1. Ni2 P3 Zr2 (space group C2/m): r²SCAN net magnetic moment μ 0.00 Bohr magnetons per atom